Computed values

HSEsol gives Si substituting for N (site 1 of 7) in Al8N7P [Cm] (1 in 14) a theoretical largest energy gap near the Fermi level of 0.696 eV, a theoretical HOMO-LUMO energy gap ΔEHL of 0.696 eV, a total spin magnetic moment of the cell of 1 Bohr magnetons and a largest local magnetic moment (spin contribution) of 0.176 Bohr magnetons.
rMS-RPBEl predicts that Y2Cr2C3 [C2/m] has a density of states within about 0.2 eV of the Fermi energy of 0.638 states/eV per atom.
r²SCAN+rVV10 gives Pd2Al [Pnma] a formation energy of -0.83 eV/atom.
HISS gives the (11-20) surface of CoPt2Ni [R-3m] (5.3 Å film) a theoretical band gap of 0.00 eV.
MACE-MPA-0 (machine-learned potential) predicts that the (110) surface of Ti3NbFe2 [P4/mmm] (thickness t = 8.3 Å) has a surface formation energy of 2.06 J m-2.
BEEF-vdW predicts that the (100) surface of AuAg2SiSe4 [I-42m] (11.5 Å film) (remark: doubtful: the gap is so narrow that the bands may be crossed or inverted) has a theoretical direct band gap of 0.205 eV.
r²SCAN+rVV10 gives the Sn_Co defect in CoPt3 [Pm-3m] (site fraction 1/8) a density of states within about 0.4 eV of the Fermi energy of 0.782 states/eV per atom, a spin polarisation near the Fermi level of -15.21 %, a total spin magnetic moment of the cell of 21.03 Bohr magnetons and a largest local magnetic moment (spin contribution) of 2.288 Bohr magnetons.
HSE06 predicts that the (101) surface of Fe4Rh5Cu [P4/mmm] (thickness t = 8.8 Å) has a magnetic moment per atom of 1.94 Bohr magnetons per atom.
PBEsol gives the (010) surface of ordered Ba0.5Ca0.5O [Pnma] (thickness t = 5.5 Å) an E_vac − E_CBM of 1.09 eV.
PBEsol gives the V_Y^{×} defect in YGaSe2 [R-3m] (28-atom supercell, referenced to the pure elements) a formation energy of 5.55 eV.
GAM predicts that the Al_Hg defect (site 2 of 2) in ordered Cd0.2Hg0.8Te [Cm] (site fraction 1/12) has a theoretical HOMO-LUMO energy gap ΔEHL of 0.000 eV.
r²SCAN+D3(BJ) predicts that MgVI4 [P2/m] has a hole effective mass (harmonic mean over directions) of 2.478 m0 and a largest local magnetic moment (spin contribution) of 2.794 Bohr magnetons.
PET-OMat-S (machine-learned potential) predicts that In4GaTe3Se2 [R-3m] has a VRH shear modulus G of 14.83 GPa, an E_Hill of 39.83 GPa, an elastic stiffness c11 of 66.01 GPa, an elastic stiffness c12 of 34.73 GPa, an elastic stiffness c13 of 29.94 GPa and an elastic stiffness c33 of 59.33 GPa.
HSE06 gives the (101) surface of HfAgGe2 [P4/nmm] (3.6 Å film) a WF of 4.48 eV.
r2SCAN gives Sn3GeRuP4 [P1] (remark: doubtful) a CBM effective mass of 0.23 m0.
LAK gives BeAs2 [C2/c] a theoretical largest energy gap near the Fermi level of 0.955 eV and a theoretical HOMO-LUMO energy gap ΔEHL of 0.955 eV.
PBEsol gives the (110) surface of MnFe3Ni2 [P4mm] (8.0 Å film) an average nearest-neighbor distance of 2.382 angstrom, a film thickness (nucleus to nucleus) of 6.164 angstrom and a shortest interatomic distance of 2.341 angstrom.
TPSSh gives ilmenite-type ZnTiO3 a theoretical largest energy gap near the Fermi level of 4.130 eV and a theoretical HOMO-LUMO energy gap ΔEHL of 4.130 eV. When it is measured, the band gap is 3.1 eV.
r2SCAN gives the Sb_Se defect (site 2 of 3) in TiMo3S5Se3 [Cm] (site fraction 1/6) (remark: doubtful: it includes the strain energy of another functional's geometry) a substitution energy E_sub of 2.06 eV.
HLE17 predicts that the (110) surface of AgZn4 [C2/m] (thickness t = 10.5 Å) has a density of states within about 0.2 eV of the Fermi energy of 0.316 states/eV per atom.
EV93 predicts that a sheet of InSb2S4F has an E_vac − E_VBM of 5.62 eV.
PBEsol gives the Fe_V defect in MgVO3 [Cmcm] (site fraction 1/8) a theoretical HOMO-LUMO energy gap ΔEHL of 0.000 eV.
r2SCAN predicts that Hf substituting for W (next to 4 Ta and 4 W) in Ta2W5 [R-3m] (1 in 20) has a lattice constant a of 4.533 angstrom, a c-axis lattice parameter of 19.52 angstrom, a mean distance between the dopant and its 8 nearest neighbours of 2.817 angstrom and an atomic volume change ΔΩ/Ω0 of 0.934 %.
r²SCAN-L predicts that Bi substituting for Hf (site 1 of 2) in Hf4TaSe10 [P-3m1] (6.25% Bi) has a density of states within about 0.4 eV of the Fermi energy of 0.224 states/eV per atom.
PBEsol gives Zr5NbBC4 [C2/m] a volume per atom of 13.7 A^3/atom.
BLYP gives the (11-20) surface of SrFeO6I [P312] (thickness t = 10.4 Å) (remark: not the ground state) an E_vac − E_CBM of 4.88 eV.
HLE16 predicts that Ag2SnSe3 [Cmc21] (remark: doubtful) has a hole effective mass (harmonic mean over directions) of 1.978 m0.
r²SCAN+rVV10 gives the V_I^{×} defect (site 1 of 4) in Li2MnI5 [Cm] (32-atom host supercell) a total spin magnetic moment of the cell of 17 Bohr magnetons and a largest local magnetic moment (spin contribution) of 4.368 Bohr magnetons.
r2SCAN predicts that the (11-20) surface of C40 TaSi2 (thickness t = 10.3 Å) has a density of states within about 0.2 eV of the Fermi energy of 0.420 states/eV per atom.
SCAN+rVV10 gives the (100) surface of RbAg3Se2 [C2/m] (thickness t = 15.0 Å) (remark: doubtful: it includes the strain energy of another functional's geometry) a surface formation energy of 0.58 J m-2.
r2SCAN gives SrAlGa5 [P4mm] a formation energy of -0.26 eV/atom.
r²SCAN+rVV10 predicts that the (110) surface of ordered Hf0.5Zr1.5Pd [P4mm] (thickness t = 9.3 Å) has a density of states within about 0.2 eV of the Fermi energy of 0.845 states/eV per atom.